{"compound": "NiPdLaSb2(100) surface", "space_group": "P4/nmm", "system": "6.8 Å thick film", "method": "BEEF-vdW", "WF [eV]": 4.19}
{"compound": "Ni4CaBaGe2(11-20) surface", "space_group": "P-6m2", "system": "8.1 Å thick film", "method": "r2SCAN meta-GGA", "WF [eV]": 3.25}
{"compound": "CuAg8(010) surface", "space_group": "P-1", "system": "9.7 Å thick film", "method": "optB88-vdW", "WF [eV]": 4.33}
{"compound": "VW8", "space_group": "I4/mmm", "system": "(100) surface, 18.8 Å film", "method": "r2SCAN meta-GGA", "WF [eV]": 4.19}
{"compound": "Al3V5(100) surface", "space_group": "I-4m2", "system": "3.7 Å thick film", "method": "WC", "WF [eV]": 3.80}
{"compound": "AlAuHf(11-20) surface", "space_group": "P-6m2", "system": "4.4 Å thick film", "method": "MS1", "WF [eV]": 4.40}
{"compound": "NbTi2CN2(110) surface", "space_group": "I4mm", "system": "10.7 Å thick film", "method": "HSE12+SOC", "WF [eV]": 2.95}
{"compound": "La2AlSi", "space_group": "P21/m", "system": "(100) surface, 11.7 Å film", "method": "r2SCAN+SOC", "WF [eV]": 3.52}
{"compound": "InPd7(100) surface", "space_group": "I4/mmm", "system": "3.9 Å thick film", "method": "vdW-DF-cx", "WF [eV]": 5.02}
{"compound": "WTa2ZrC4(100) surface", "space_group": "I-4m2", "system": "6.7 Å thick film", "method": "r2SCAN+SOC", "WF [eV]": 3.30}
{"compound": "Au2CaBa(110) surface", "space_group": "Fm-3m", "system": "5.3 Å thick film", "method": "MS0", "remark": "doubtful", "WF [eV]": 2.11}
{"compound": "AlCo3Mn2(100) surface", "space_group": "Cmmm", "system": "7.9 Å thick film", "method": "DFT (PBEsol)", "WF [eV]": 4.82}
{"compound": "NbTa3C2N2(11-20) surface", "space_group": "P-6m2", "system": "4.5 Å thick film", "method": "HSE06 hybrid DFT", "WF [eV]": 4.03}
{"compound": "Ca6NiAs2", "space_group": "P-62m", "system": "(10-10) surface, 20.4 Å film", "method": "r2SCAN meta-GGA", "WF [eV]": 2.45}
{"compound": "Sb4STe5", "system": "P substituting for Te (site 3 of 3) in a sheet, 1 in 10", "method": "HISS", "WF [eV]": 5.10}
{"compound": "Pd3Sc2Y(101) surface", "space_group": "P4/mmm", "system": "9.4 Å thick film", "method": "r2SCAN+SOC", "WF [eV]": 3.41}